Calculated properties

Crystal	System	Method	Remark	Result
amorphous SiO2 with 4.1 OH per nm²	N atom (in C8H25N4Sn; bonded to 2 C and Sn; accepting an H bond from O) of reacted Sn(NMe2)4 (turned into C8H25N4Sn (with H from the slab, on O)), coverage 0.69 per nm²	r2SCAN ΔSCF on r2SCAN+rVV10 geometries	its lab check passed, but had no case like this; one small patch, and a learned potential made the glass; the surface is metastable, as it has a lower form; other products may be lower	core-level N 1s binding energy (from the vacuum level of the adsorbate-free surface, calibrated to one measured line) 404.37 eV
amorphous Si3N4 with 4.3 NH2 and 4.3 NH per nm²	surface N atom (bonded to H and Si, and to O of the adsorbate; 0.5 Å below the adsorbate-free surface's top heavy atom) beside reacted O2 (split into O (on N) and O (on Si)), coverage 0.86 per nm²	r2SCAN ΔSCF on r2SCAN+rVV10 geometries	its lab check passed, but had no case like this; one small patch, and a learned potential made the glass; the surface is metastable, as it has a lower form; other products may be lower; less sure, as electrons probably drifted into a level that the hole pulls down	core-level N 1s binding energy (from the vacuum level of the adsorbate-free surface, calibrated to one measured line) 403.55 eV; core-level N 1s binding-energy shift (relative to the substrate's own line) 2.53 eV; final-state (screening) part of the N 1s shift (relative to the substrate's own line) 0.33 eV